Computed values

## β-Si₃N₄(0001) with 6.0 surface NH₂ and 6.0 surface NH species per square nanometre, reaction N-H* + HfCl4 → N-HfCl3* + HCl (first ligand exchange), 1.50 nm² slab cell
ωB97M-V//r²SCAN+rVV10 results
remark: r2SCAN+rVV10 missed its lab check on barriers; a lower path may exist
TS energy vs. separated reactants: -0.64 eV
reverse barrier height with respect to an intermediate: 0.74 eV

## amorphous SiO₂ with 4.1 OH per 100 Å² of surface, reaction O-H* + HfCpCl3 → O-Hf(C5H5)Cl2* + HCl (HfCpCl3 = trichloro(cyclopentadienyl)hafnium) at a full inhibitor layer of (dimethylamino)trimethylsilane (bound by SiMe3(NMe2) + H* → SiC3H9* + C2H7N; 2.8 per nm²), less one molecule per cell,, lateral cell area: 1.45 nm²
HSE06-D3(BJ)//r²SCAN+rVV10 results
remark: not checked against measurements; one patch of a glass that a learned potential made; the slab has a lower form
apparent activation energy relative to the separated reactants: -0.04 eV
activation energy Ea referenced to the adsorbed state: 0.83 eV
increase in TS energy caused by the inhibitor, relative to the uninhibited surface, each at its best site: 0.46 eV
reaction energy from the separated reactants to the adsorbed products: -0.27 eV
ΔEr for non-interacting reactants going to non-interacting products: -0.04 eV